crystal & space group & theory & calculated E$_{g}$ [eV] & measured \\
\hline
Cl1 Cs1 F2 Pb1 & P4mm, No. 99 & DFT-r2SCAN & 3.7 & - \\
Ca1 Co1 Cs1 H6 & F$\bar{4}$3m, No. 216 & DFT-r2SCAN & 2.3 & - \\
In1 Na1 O4 Si1 & Pnma, No. 62 & DFT-HSE06 & 4.8 & - \\
Ag1 F6 Rb2 Rh1 & Fm$\bar{3}$m, No. 225 & DFT-HSE06 & 3.8 & - \\
Na1 Pb6 S7 & R$\bar{3}$, No. 148 & DFT-r2SCAN & 0.0 & - \\
beta-PbO$_{2}$ & P4$_{2}$/mnm, No. 136 & DFT-HSE06 & 0.0 & optical gap = 1.7 eV (β) \\
As2 Br2 Ca2 Th1 & R$\bar{3}$m, No. 166 & DFT-HSE06 & 1.5 & - \\
Br2 In1 K1 & Pmmn, No. 59 & DFT-HSE06 & 3.2 & - \\